Computed values

Compound  Case  Method  Remark  Ru 3d5/2 binding energy (referenced to the Fermi level, calibrated to one measured line) [eV]  Ru 3d5/2 core-level shift with respect to the substrate line [eV]
clean (0001) surface of ruthenium  surface Ru atom (bonded to 9 Ru, and to Ru of the adsorbate; level with the adsorbate-free surface's top heavy atom; one of 2 alike) beside reacted RuCp2 (split into C10H9Ru (on Ru) and H (on Ru)), coverage 0.99 per nm²  RPBE ΔSCF on r2SCAN+rVV10 geometries  its lab check passed, but had no case like this; other products may be lower  279.70  -0.30